First-principles data

Compound & System & Method & Remark & Result \\
\hline
wurtzite GaN with B on 20.8% of the cation sites & stress-free, one quasi-random Ga38B10N48 cell, single domain & DFT-HSE06 & not checked against measurements & stiffness matrix element C11 423 GPa; stiffness matrix element C12 144 GPa; stiffness matrix element C13 101 GPa; stiffness matrix element C33 422 GPa; stiffness matrix element C44 112 GPa \\
wz-Al$_{0.75}$Sc$_{0.25}$N with a cation-site Ga concentration of 8.33% & (0001)-oriented film at 0% biaxial strain, single Al$_{32}$Sc$_{12}$Ga$_4$N$_{48}$ special quasirandom structure, monodomain & DFT (LDA) & not checked against measurements & stiffness matrix element C11 324 GPa; stiffness matrix element C12 154 GPa; stiffness matrix element C13 135 GPa; stiffness matrix element C33 239 GPa; stiffness matrix element C44 99 GPa \\
polar orthorhombic (Pca21) ZrO$_2$ with Sc on 3.12% of the cation sites and Nb on 3.12% of the cation sites & zero stress, single Zr$_{30}$ScNbO$_{64}$ SQS, single domain, axis 1 ∥ long axis, axis 3 ∥ P (fluorite reference) & DFT-HSE06 & not checked against measurements & stiffness matrix element C11 339 GPa; stiffness matrix element C22 399 GPa; stiffness matrix element C33 394 GPa; stiffness matrix element C23 128 GPa; stiffness matrix element C13 95 GPa; stiffness matrix element C12 128 GPa \\
Gd-substituted polar orthorhombic HfO$_2$ with Gd on 6.25% of cation sites and 1.56% of the O sites vacant to compensate it & (111)-oriented film, ε = -2% (biaxial), one Hf$_{30}$Gd$_2$O$_{63}$ special quasirandom structure, monodomain, x1 along the long cell axis, x3 along P referenced to fluorite & DFT (LDA) & not checked against measurements & stiffness matrix element C11 439 GPa; stiffness matrix element C22 409 GPa; stiffness matrix element C33 391 GPa; stiffness matrix element C23 145 GPa; stiffness matrix element C13 157 GPa; stiffness matrix element C12 193 GPa \\
polar orthorhombic (Pca21) Hf$_{0.5}$Zr$_{0.5}$O$_2$ with Y on 12.5% of the cation sites and W on 6.25% of the cation sites & zero stress, single Hf$_{13}$Zr$_{13}$Y$_4$W$_2$O$_{64}$ SQS, single domain, axis 1 ∥ long axis, axis 3 ∥ P (fluorite reference) & DFT-PBEsol & not checked against measurements & stiffness matrix element C11 314 GPa; stiffness matrix element C22 350 GPa; stiffness matrix element C33 347 GPa; stiffness matrix element C23 118 GPa; stiffness matrix element C13 98 GPa; stiffness matrix element C12 123 GPa \\
polar orthorhombic (Pca21) Hf0.5Zr0.5O2 with Sc on 6.25% of the cation sites and compensating vacancies on 1.56% of the O sites & (001) film at +1% biaxial strain, one quasi-random Hf15Zr15Sc2O63 cell, single domain, axis 1 the long one and 3 along the polarization as counted from fluorite & DFT-r2SCAN & not checked against measurements & stiffness matrix element C11 305 GPa; stiffness matrix element C22 378 GPa; stiffness matrix element C33 376 GPa; stiffness matrix element C23 119 GPa; stiffness matrix element C13 89 GPa; stiffness matrix element C12 107 GPa \\
wz-ZnO with a cation-site Mg concentration of 50% & (0001)-oriented film at +2% biaxial strain, single Zn$_{24}$Mg$_{24}$O$_{48}$ special quasirandom structure, monodomain & DFT-PBEsol & not checked against measurements & stiffness matrix element C11 188 GPa; stiffness matrix element C12 103 GPa; stiffness matrix element C13 99 GPa; stiffness matrix element C33 123 GPa; stiffness matrix element C44 50 GPa \\
cerium-doped Pca2_1 HfO$_2$ (12.5% of cation sites) with the dopants filling neighbouring cation planes perpendicular to the polar c axis successively & zero external stress, Hf$_{28}$Ce$_4$O$_{64}$ periodic cell, one domain, index 1 for the long axis and 3 for the polar axis, pointing along P relative to fluorite & DFT-HSE06 & not checked against measurements & stiffness matrix element C11 347 GPa; stiffness matrix element C22 411 GPa; stiffness matrix element C33 402 GPa; stiffness matrix element C23 138 GPa; stiffness matrix element C13 105 GPa; stiffness matrix element C12 141 GPa \\
polar orthorhombic (Pca21) HfO2 with Zr on 25% of the cation sites, with the dopants filling adjacent cation planes in turn, normal to the polar phase's b axis & stress-free, Hf24Zr8O64 cell, single domain, axis 1 the long one and 3 along the polarization as counted from fluorite & DFT-r2SCAN & not checked against measurements & stiffness matrix element C11 382 GPa; stiffness matrix element C22 411 GPa; stiffness matrix element C33 403 GPa; stiffness matrix element C23 132 GPa; stiffness matrix element C13 110 GPa; stiffness matrix element C12 146 GPa \\
wurtzite-structure Al$_{0.75}$Sc$_{0.25}$N with 6.25% cation-site occupancy by hafnium and 2.08% charge-compensating metal-site vacancies & (0001)-oriented film at +1% biaxial strain, single Al$_{32}$Sc$_{12}$Hf$_3$N$_{48}$ special quasirandom structure, monodomain & DFT-PBEsol & not checked against measurements & stiffness matrix element C11 281 GPa; stiffness matrix element C12 144 GPa; stiffness matrix element C13 126 GPa; stiffness matrix element C33 169 GPa; stiffness matrix element C44 108 GPa \\
wz-Al$_{0.75}$Sc$_{0.25}$N with a cation-site Y concentration of 8.33% & (0001)-oriented film at +3% biaxial strain, single Al$_{32}$Sc$_{12}$Y$_4$N$_{48}$ special quasirandom structure, monodomain & DFT-r2SCAN & not checked against measurements & stiffness matrix element C11 265 GPa; stiffness matrix element C12 121 GPa; stiffness matrix element C13 121 GPa; stiffness matrix element C33 171 GPa; stiffness matrix element C44 115 GPa \\
polar o-phase of ZrO$_2$ (Pca2_1) with Ge substituting 6.25% of the cations and 3.12% of the O sites left vacant without charge compensation & zero stress, single Zr$_{30}$Ge$_2$O$_{62}$ SQS, single domain, axis 1 ∥ long axis, axis 3 ∥ P (fluorite reference) & DFT-PBEsol & not checked against measurements & stiffness matrix element C11 304 GPa; stiffness matrix element C22 314 GPa; stiffness matrix element C33 297 GPa; stiffness matrix element C23 96 GPa; stiffness matrix element C13 79 GPa; stiffness matrix element C12 106 GPa \\
Zn-substituted polar orthorhombic ZrO$_2$ with Zn on 3.12% of cation sites and 1.56% of the O sites vacant to compensate it & (001)-oriented film, ε = 0% (biaxial), one Zr$_{31}$ZnO$_{63}$ special quasirandom structure, monodomain, x1 along the long cell axis, x3 along P referenced to fluorite & r2SCAN+rVV10 & not checked against measurements & stiffness matrix element C11 351 GPa; stiffness matrix element C22 370 GPa; stiffness matrix element C33 370 GPa; stiffness matrix element C23 124 GPa; stiffness matrix element C13 107 GPa; stiffness matrix element C12 136 GPa \\
wz-AlN:Zn,Ti with 16.7% Zn and 16.7% Ti as percentages of all cation sites & (0001)-oriented film at -2% biaxial strain, single Al$_{32}$Zn$_8$Ti$_8$N$_{48}$ special quasirandom structure, monodomain & DFT (LDA) & not checked against measurements & stiffness matrix element C11 359 GPa; stiffness matrix element C12 169 GPa; stiffness matrix element C13 136 GPa; stiffness matrix element C33 347 GPa; stiffness matrix element C44 82 GPa \\
polar orthorhombic (Pca21) Hf0.5Zr0.5O2 with Sn on 6.25% of the cation sites & (001) film at 0% biaxial strain, one quasi-random Hf15Zr15Sn2O64 cell, single domain, axis 1 the long one and 3 along the polarization as counted from fluorite & DFT-r2SCAN & not checked against measurements & stiffness matrix element C11 312 GPa; stiffness matrix element C22 391 GPa; stiffness matrix element C33 381 GPa; stiffness matrix element C23 120 GPa; stiffness matrix element C13 77 GPa; stiffness matrix element C12 118 GPa \\
wurtzite AlN with Y on 8.33% of the cation sites & (0001) film at -3% biaxial strain, one quasi-random Al44Y4N48 cell, single domain & DFT-r2SCAN & not checked against measurements & stiffness matrix element C11 399 GPa; stiffness matrix element C12 175 GPa; stiffness matrix element C13 124 GPa; stiffness matrix element C33 398 GPa; stiffness matrix element C44 93 GPa \\
wz-AlN:Mg,Ti with 8.33% Mg and 8.33% Ti as percentages of all cation sites & (0001)-oriented film at -1% biaxial strain, single Al$_{40}$Mg$_4$Ti$_4$N$_{48}$ special quasirandom structure, monodomain & DFT (LDA) & not checked against measurements & stiffness matrix element C11 373 GPa; stiffness matrix element C12 159 GPa; stiffness matrix element C13 123 GPa; stiffness matrix element C33 326 GPa; stiffness matrix element C44 101 GPa \\
wurtzite Al0.75Sc0.25N with La on 8.33% of the cation sites & (0001) film at +2% biaxial strain, one quasi-random Al32Sc12La4N48 cell, single domain & DFT (LDA) & not checked against measurements & stiffness matrix element C11 252 GPa; stiffness matrix element C12 132 GPa; stiffness matrix element C13 125 GPa; stiffness matrix element C33 183 GPa; stiffness matrix element C44 91 GPa \\
Yb-substituted polar orthorhombic ZrO$_2$ with Yb on 12.5% of cation sites and 3.12% of the O sites vacant to compensate it & zero stress, single Zr$_{28}$Yb$_4$O$_{62}$ SQS, single domain, axis 1 ∥ long axis, axis 3 ∥ P (fluorite reference) & DFT-PBEsol & not checked against measurements & stiffness matrix element C11 323 GPa; stiffness matrix element C22 372 GPa; stiffness matrix element C33 362 GPa; stiffness matrix element C23 131 GPa; stiffness matrix element C13 105 GPa; stiffness matrix element C12 139 GPa \\
Sc-substituted polar orthorhombic ZrO$_2$ with Sc on 6.25% of cation sites and 1.56% of the O sites vacant to compensate it & (001)-oriented film, ε = -1% (biaxial), one Zr$_{30}$Sc$_2$O$_{63}$ special quasirandom structure, monodomain, x1 along the long cell axis, x3 along P referenced to fluorite & DFT (LDA) & not checked against measurements & stiffness matrix element C11 413 GPa; stiffness matrix element C22 392 GPa; stiffness matrix element C33 398 GPa; stiffness matrix element C23 144 GPa; stiffness matrix element C13 141 GPa; stiffness matrix element C12 187 GPa \\
wz-GaN with a cation-site B concentration of 16.7% & (0001)-oriented film at -1% biaxial strain, single Ga$_{40}$B$_8$N$_{48}$ special quasirandom structure, monodomain & DFT (LDA) & not checked against measurements & stiffness matrix element C11 431 GPa; stiffness matrix element C12 163 GPa; stiffness matrix element C13 108 GPa; stiffness matrix element C33 399 GPa; stiffness matrix element C44 108 GPa \\
polar orthorhombic (Pca21) ZrO$_2$ with Sc on 6.25% of the cation sites and Nb on 6.25% of the cation sites & zero stress, single Zr$_{28}$Sc$_2$Nb$_2$O$_{64}$ SQS, single domain, axis 1 ∥ long axis, axis 3 ∥ P (fluorite reference) & DFT (LDA) & not checked against measurements & stiffness matrix element C11 395 GPa; stiffness matrix element C22 389 GPa; stiffness matrix element C33 371 GPa; stiffness matrix element C23 131 GPa; stiffness matrix element C13 124 GPa; stiffness matrix element C12 161 GPa \\
wurtzite GaN with La on 16.7% of the cation sites & (0001) film at -3% biaxial strain, one quasi-random Ga40La8N48 cell, single domain & DFT (LDA) & not checked against measurements & stiffness matrix element C11 285 GPa; stiffness matrix element C12 163 GPa; stiffness matrix element C13 124 GPa; stiffness matrix element C33 325 GPa; stiffness matrix element C44 56 GPa \\
wz-Al$_{0.67}$Sc$_{0.33}$N with a cation-site In concentration of 2.08% & 0 GPa, Al$_{31}$Sc$_{16}$InN$_{48}$ quasirandom supercell, single configuration, one polar domain & DFT-HSE06 & not checked against measurements & stiffness matrix element C11 311 GPa; stiffness matrix element C12 148 GPa; stiffness matrix element C13 133 GPa; stiffness matrix element C33 208 GPa; stiffness matrix element C44 103 GPa \\
wurtzite AlN with Zn on 8.33% of the cation sites and Hf on 8.33% of the cation sites & (0001) film at -3% biaxial strain, one quasi-random Al40Zn4Hf4N48 cell, single domain & DFT (LDA) & not checked against measurements & stiffness matrix element C11 397 GPa; stiffness matrix element C12 185 GPa; stiffness matrix element C13 132 GPa; stiffness matrix element C33 392 GPa; stiffness matrix element C44 84 GPa \\
wz-GaN with a cation-site In concentration of 16.7% & (0001)-oriented film at +2% biaxial strain, single Ga$_{40}$In$_8$N$_{48}$ special quasirandom structure, monodomain & DFT-PBEsol & not checked against measurements & stiffness matrix element C11 284 GPa; stiffness matrix element C12 97 GPa; stiffness matrix element C13 86 GPa; stiffness matrix element C33 307 GPa; stiffness matrix element C44 84 GPa \\
Ti,C-codoped wurtzite Al$_{0.67}$Sc$_{0.33}$N with 4.17% of the cation sites occupied by Ti and 4.17% of the anion sites by C & 0 GPa, Al$_{30}$Sc$_{16}$Ti$_2$C$_2$N$_{46}$ quasirandom supercell, single configuration, one polar domain & DFT-HSE06 & not checked against measurements & stiffness matrix element C11 312 GPa; stiffness matrix element C12 153 GPa; stiffness matrix element C13 133 GPa; stiffness matrix element C33 197 GPa; stiffness matrix element C44 108 GPa \\
HfO$_2$ in the polar orthorhombic Pca2_1 structure with La replacing 6.25% and Sc replacing 6.25% of the cations, charge-balanced by vacancies on 3.12% of the O sites & zero stress, single Hf$_{28}$La$_2$Sc$_2$O$_{62}$ SQS, single domain, axis 1 ∥ long axis, axis 3 ∥ P (fluorite reference) & DFT-r2SCAN & not checked against measurements & stiffness matrix element C11 336 GPa; stiffness matrix element C22 358 GPa; stiffness matrix element C33 367 GPa; stiffness matrix element C23 117 GPa; stiffness matrix element C13 99 GPa; stiffness matrix element C12 127 GPa \\
wz-GaN:Zn,Zr with 25% Zn and 25% Zr as percentages of all cation sites & 0 GPa, Ga$_{24}$Zn$_{12}$Zr$_{12}$N$_{48}$ quasirandom supercell, single configuration, one polar domain & DFT-r2SCAN & not checked against measurements & stiffness matrix element C11 261 GPa; stiffness matrix element C12 132 GPa; stiffness matrix element C13 117 GPa; stiffness matrix element C33 204 GPa; stiffness matrix element C44 70 GPa \\
Sb-substituted polar orthorhombic Hf$_{0.5}$Zr$_{0.5}$O$_2$ with Sb on 12.5% of cation sites and 3.12% of the O sites vacant to compensate it & zero stress, single Hf$_{14}$Zr$_{14}$Sb$_4$O$_{62}$ SQS, single domain, axis 1 ∥ long axis, axis 3 ∥ P (fluorite reference) & r2SCAN+rVV10 & not checked against measurements & stiffness matrix element C11 288 GPa; stiffness matrix element C22 323 GPa; stiffness matrix element C33 324 GPa; stiffness matrix element C23 110 GPa; stiffness matrix element C13 87 GPa; stiffness matrix element C12 118 GPa \\
Sr-substituted polar orthorhombic Hf$_{0.5}$Zr$_{0.5}$O$_2$ with Sr on 6.25% of cation sites and 3.12% of the O sites vacant to compensate it & (111)-oriented film, ε = 0% (biaxial), one Hf$_{15}$Zr$_{15}$Sr$_2$O$_{62}$ special quasirandom structure, monodomain, x1 along the long cell axis, x3 along P referenced to fluorite & DFT-PBEsol & not checked against measurements & stiffness matrix element C11 341 GPa; stiffness matrix element C22 338 GPa; stiffness matrix element C33 343 GPa; stiffness matrix element C23 115 GPa; stiffness matrix element C13 112 GPa; stiffness matrix element C12 136 GPa \\
Gd-substituted polar orthorhombic ZrO$_2$ with Gd on 6.25% of cation sites and 1.56% of the O sites vacant to compensate it & (001)-oriented film, ε = -1% (biaxial), one Zr$_{30}$Gd$_2$O$_{63}$ special quasirandom structure, monodomain, x1 along the long cell axis, x3 along P referenced to fluorite & r2SCAN+rVV10 & not checked against measurements & stiffness matrix element C11 376 GPa; stiffness matrix element C22 387 GPa; stiffness matrix element C33 401 GPa; stiffness matrix element C23 143 GPa; stiffness matrix element C13 128 GPa; stiffness matrix element C12 173 GPa \\